Computed values

monoclinic TaSn2S6 (tantalum tin sulfide) (C2/m) was studied in rVV10, where its energy of formation equals -0.7 eV per atom.
A sheet of Hf3VS2Se6 (Cm) (1 layer) was studied in r2SCAN+D3(BJ)-ATM (remark: doubtful: it includes the strain energy of another functional's geometry), where its energy of formation equals -1.3 eV per atom.
stillwellite-type strontium borophosphate (P3221) was studied in MACE-MPA-0 (machine-learned potential), where its energy of formation equals -2.9 eV per atom.
Within PET-MAD-S 1.6 (machine-learned potential), hexagonal ZrIrP (zirconium iridium phosphide) (P-62m) is found to have an energy of formation of -1.2 eV per atom.
Within r2SCAN, monoclinic Sc4SnSbTe2 (P2/m) is found to have an energy of formation of -1.2 eV per atom.
Within r2SCAN, monoclinic IrNiCu5 intermetallic (Cm) is found to have an energy of formation of 0.1 eV per atom.
Within r2SCAN, monoclinic V5Pd7 intermetallic (C2/m) is found to have an energy of formation of -0.2 eV per atom.
cubic Be3CuS4 (beryllium copper sulfide) (P-43m) was studied in r2SCAN, where its energy of formation equals -0.9 eV per atom.
Within PBEsol, KBr3 (R-3m) is found to have an energy of formation of -1.1 eV per atom.
Within r2SCAN, tetragonal BaPdTe (barium palladium telluride) (I41md) is found to have an energy of formation of -1.4 eV per atom.
Within PBEsol, orthorhombic ordered Cd0.4Zn0.6S0.8Se0.2 (Imm2) is found to have an energy of formation of -0.7 eV per atom.
Within SevenNet-0 (machine-learned potential), tetragonal Sc4SiSe3 (I4/mmm) is found to have an energy of formation of -1.5 eV per atom.